Calculated properties

Ni2CuGa in P-3m1, #164 by DFT-r2SCAN → formation energy -0.2 eV per atom
LiZn3InS5 in C2, #5 by r2SCAN+rVV10 → formation energy -1.0 eV per atom
Mo2Au2CO2 in P-3m1 by DFT-r2SCAN → formation energy -0.9 eV per atom
Ta2Co3Al in R-3m, #166 by DFT-r2SCAN → formation energy -0.2 eV per atom